First-principles data

Crystal, Symmetry, Case, Functional, Remark, Result
α-cristobalite SiO2(101) terminated by 4.9 non-geminal single silanol groups per nm², -, "reaction O-H* + Cu(dmap)2 → O-Cu(dmap)* + Hdmap (first ligand exchange; dmap = 1-dimethylamino-2-propoxo), 1.63 nm² slab cell", ωB97M-V//r2SCAN+rVV10, not checked against measurements, "adsorption energy before reaction (negative if bound) -1.91 eV; reaction energy (from the separated reactants to the separated products) -0.38 eV; reaction energy (from the separated reactants to the separated products, at the best site found) -0.72 eV; reaction energy (from the separated reactants to the adsorbed products, before desorption) -1.93 eV; desorption energy of the gaseous product 1.55 eV"
"Cs–Hf pair (neutral atoms, isolated)", -, "head-on approach along the lowest potential curve found, at the stated c.m. energy", scalar-relativistic MP2, "not checked against measurements; lacks spin-orbit coupling, which matters here", distance of closest approach (at 1 eV) 2.515 Å; distance of closest approach (at 10 eV) 1.911 Å; distance of closest approach (at 30 eV) 1.611 Å; distance of closest approach (at 100 eV) 1.287 Å
MgPd5P, P4/mmm, "(001) single crystal, transport along [100], fully diffuse surface scattering (p = 0)", r2SCAN + a Boltzmann size-effect model, not checked against measurements; its bulk resistivity comes from a calculation that missed its lab check, thin-film resistivity at 295 K (5 nm thick) 23.8 μΩ cm; thin-film resistivity at 295 K (10 nm thick) 18.8 μΩ cm; thin-film resistivity at 295 K (20 nm thick) 15.8 μΩ cm
"Si–O bond scission in aqueous Si(OH)F2-OSiH3, a molecular model of SiO2, by H2O with the aid of NH3", -, "3 additional explicit waters, etchant concentration 1 mol/L, associative mechanism, alternative to the lowest-energy path located", ωB97M-V/C-PCM//B3LYP-D4, this method missed its lab check, Gibbs energy barrier at 25 °C (largest rise from the reactants or any minimum reached first) 65.9 kJ/mol
SiH3(NEt2) adsorbed on β-Si3N4(0001) with 6.0 NH2 and 6.0 NH per nm², -, molecularly adsorbed at 0.67 per nm², r2SCAN+rVV10, -, net Bader charge on the adsorbate -0.01 e; vacuum level shift on adsorption 0.10 eV
gaseous Sn(SH)2, -, name: bis(sulfanyl)tin, ωB97X-D3(BJ), -, Sn-S distance (center to ligand) 2.400 Å; S-Sn-S angle 92 degrees
a-Al2O3 (7.2 OH/nm²), -, "reaction MoCl5 → MoCl4* + Cl* at a full inhibitor layer of aniline (bound by aniline + OH* → C6H6N* + H2O; 4.5 per nm²), 1.11 nm² surface unit cell, gas-phase pressure of 10 Pa", transition-state theory on r2SCAN+rVV10, "not checked against measurements; a structure isn't fully relaxed; from a constrained structure, not a true saddle; one patch of a glass that a learned potential made; the final products' energy is unknown; the slab has a lower form; with estimated vibrations", "log10 of the net rate per site in s⁻¹, ignoring competing reactions (250 °C) -31.3; log10 of the net rate per site in s⁻¹, ignoring competing reactions (400 °C) -24.9; log10 of the net rate per site in s⁻¹, ignoring competing reactions (550 °C) -20.8"
vacant O site at the 180° domain wall lying in the (100) plane of the polar o-phase (Pca2₁) of ZrO2, -, "with the tetragonal pattern reversed and the polar layers in register, charge 0, defect at (0.25, 0.75, 0.25) of the non-polar parent's cell, 3-fold O site, one defect per 51 Å² of wall", LDA on r2SCAN+rVV10 geometries, not checked against measurements, size of its energy difference between the two domains 0.001 eV
"a single Rh adatom on W(110), with half a layer of O in threefold hollows (2×1)", -, -, RPBE, "the same calculation in r2SCAN+rVV10 missed its lab check on barriers; the adatom is metastable, as it's lower once it enters or rearranges the surface", hopping diffusion barrier in the easiest direction 0.903 eV; hopping diffusion barrier in the second easiest direction 1.933 eV
gaseous PtI3, -, name: platinum triiodide, ωB97M-V//ωB97X-D3(BJ), -, change in the anion's energy on relaxing from the neutral's geometry -0.33 eV
"V-doped 2H-MoSe2 (P63/mmc, 12.5% of Mo sites substituted, 2.0×10²¹ cm⁻³)", -, "periodically doped bulk layered solid, neutral dopants, cell held at the pristine r2SCAN+rVV10 size and shape, no spin-orbit interaction", LAK on r2SCAN+rVV10 geometries, the same calculation in HSE06 missed its lab check, theoretical change in the band gap (undoped host with as many holes in jellium) 0.002 eV
Y, P63/mmc, slip by 1/3[2-1-10] on (0001), r²SCAN, not checked against measurements, unstable stacking fault energy (relaxed only along the normal) 372 mJ/m²; fraction of the slip at the energy's maximum (relaxed only along the normal) 0.5; greatest restoring stress (relaxed only along the normal) 3.56 GPa
unfunctionalized a-InGaZnO4, -, "reaction MoO2Cl2 → MoO2Cl* + Cl* (dissociative adsorption), periodic cell with a 1.16 nm² cross section", transition-state theory on RPBE//r2SCAN+rVV10, r2SCAN+rVV10 missed its lab check on barriers; one patch of a glass that a learned potential made, "log10 of the rate constant of crossing the barrier in s⁻¹ (from the adsorbed state, 100 °C) 6.7; log10 of the rate constant of crossing the barrier in s⁻¹ (from the adsorbed state, 200 °C) 8.1; log10 of the rate constant of crossing the barrier in s⁻¹ (from the adsorbed state, 300 °C) 9.0; log10 of the rate constant of crossing the barrier in s⁻¹ (from the adsorbed state, 400 °C) 9.6"
splitting of chemisorbed SiH2F into adsorbed SiHF and a hydrogen adatom on Si-terminated Mo3Si(110), -, -, RPBE//rev-vdW-DF2, the top lies below the separated reactants or products, activation barrier from the adsorbed reactant 0.17 eV
LiPdIn2, Fm-3m, -, RPBE, not checked against measurements, product ρλ of resistivity and mean free path (constant mean free path) 11.7 ×10⁻¹⁶ Ω m²
gaseous SeCl2⁻, -, "doublet, anion of: selenium dichloride", ωB97X-D3(BJ), -, Hirshfeld charge on the Se atom -0.12 e; Hirshfeld charge on each Cl atom -0.44 e; Hirshfeld spin population on the Se atom 0.77; Hirshfeld spin population on each Cl atom 0.12